{"formula": "CH3C_ads → CH2C_ads + H_ads on silicon-terminated NbSi2(10-12)", "xc": "RPBE//rev-vdW-DF2", "remark": "not checked against measurements", "ΔE_rxn (species adsorbed separately) [eV]": 0.24}